Computed values

Task: estimate the DFT-PBEsol result for tetragonal RbMgAgTe$_2$ (space group I$\bar{4}$m2, tetragonal) (-0.5% uniaxial strain along [001]) (remark: doubtful: two programs disagree under PBEsol).
Answer: birefringence (extraordinary less ordinary index) -0.117

Task: estimate the DFT-PBEsol result for cubic CoPSe (space group P2$_1$3, cubic).
Answer: birefringence (extraordinary less ordinary index) 0.000

Q: What does SOGGA give for Ca4Te3O (space group Pm-3m)?
A: The birefringence (extraordinary less ordinary index) is 0.000.

Q: What does DFT-r2SCAN give for tetragonal Mg$_2$CdZnTe$_4$ (space group P$\bar{4}$m2, tetragonal) (at 1.5 GPa) (remark: doubtful: two programs disagree under PBEsol)?
A: The birefringence (extraordinary less ordinary index) is -0.018.

Task: estimate the DFT-PBEsol result for tetragonal LuBiV$_2$O$_8$ (space group I$\bar{4}$m2, tetragonal).
Answer: birefringence (extraordinary less ordinary index) 0.271

Q: What does DFT-PBEsol give for hexagonal NaInO$_2$ (space group P6$_3$/mmc, hexagonal) (on the lattice of NaYO2) (remark: doubtful: two programs disagree under PBEsol)?
A: The birefringence (extraordinary less ordinary index) is -0.292.

Task: estimate the DFT-r2SCAN result for tetragonal CaHfN$_2$ (space group I$\bar{4}$2d, tetragonal) (remark: doubtful: two programs disagree under PBEsol).
Answer: birefringence (extraordinary less ordinary index) 0.056

Q: What does DFT-r2SCAN give for Li2Na2SeTe (space group P4mm) (remark: doubtful: two programs disagree under PBEsol)?
A: The birefringence (extraordinary less ordinary index) is -0.094.

Task: estimate the DFT-PBEsol result for zinc-blende ZnSe (at 1 GPa).
Answer: birefringence (extraordinary less ordinary index) 0.000

Q: What does DFT-r2SCAN give for rhombohedral CaBiSbTiO$_6$ (space group R3, rhombohedral) (remark: doubtful: two programs disagree under PBEsol)?
A: The birefringence (extraordinary less ordinary index) is -0.131.

Q: What does DFT-r2SCAN give for cubic Ti$_4$Pd$_3$PtGe$_4$ (space group P$\bar{4}$3m, cubic)?
A: The birefringence (extraordinary less ordinary index) is 0.000.

Q: What does DFT-r2SCAN give for rhombohedral Ga$_2$O$_3$ (space group R$\bar{3}$, rhombohedral) (at 9 GPa) (remark: doubtful: two programs disagree under PBEsol)?
A: The birefringence (extraordinary less ordinary index) is -0.089.

Task: estimate the DFT-PBEsol result for trigonal SnSi$_5$C$_6$ (space group P3m1, trigonal).
Answer: birefringence (extraordinary less ordinary index) 0.086

Task: estimate the AM05 result for cubic CaGeO$_3$ perovskite.
Answer: birefringence (extraordinary less ordinary index) 0.000

Q: What does DFT-r2SCAN give for trigonal CsLiTeCl$_6$ (space group P312, trigonal) (at 6 GPa) (remark: doubtful: two programs disagree under PBEsol)?
A: The birefringence (extraordinary less ordinary index) is -0.031.

Q: What does AK13 give for TiIrZnAl (space group F-43m)?
A: The birefringence (extraordinary less ordinary index) is 0.000.

Task: estimate the N12 result for cubic AlIn$_3$N$_4$ (space group P$\bar{4}$3m, cubic).
Answer: birefringence (extraordinary less ordinary index) 0.000

Task: estimate the DFT-r2SCAN result for tetragonal Ca$_3$In$_2$O$_6$ (space group I4/mmm, tetragonal) (at 6 GPa) (remark: doubtful: two programs disagree under PBEsol).
Answer: birefringence (extraordinary less ordinary index) -0.035

Q: What does DFT (LDA) give for cubic Cs$_3$AgBr$_4$ (space group Pm$\bar{3}$m, cubic)?
A: The birefringence (extraordinary less ordinary index) is 0.000.

Q: What does EV93 give for cubic NbCoSi (space group F$\bar{4}$3m, cubic)?
A: The birefringence (extraordinary less ordinary index) is 0.000.

Task: estimate the DFT-r2SCAN result for rhombohedral RbAgBr$_2$ (space group R$\bar{3}$m, rhombohedral) (on the lattice of RbKBr2) (remark: doubtful: two programs disagree under PBEsol).
Answer: birefringence (extraordinary less ordinary index) -0.088

Task: estimate the DFT-r2SCAN result for tetragonal ZrTiGe$_2$O$_8$ (space group I$\bar{4}$, tetragonal) (remark: doubtful: two programs disagree under PBEsol).
Answer: birefringence (extraordinary less ordinary index) -0.092

Q: What does DFT-r2SCAN give for trigonal SrZnCdF$_6$ (space group P312, trigonal) (remark: doubtful: two programs disagree under PBEsol)?
A: The birefringence (extraordinary less ordinary index) is -0.038.

Task: estimate the DFT-PBEsol result for tetragonal CsRbLi$_2$Se$_2$ (space group P4mm, tetragonal) (remark: doubtful: two programs disagree under PBEsol).
Answer: birefringence (extraordinary less ordinary index) -0.065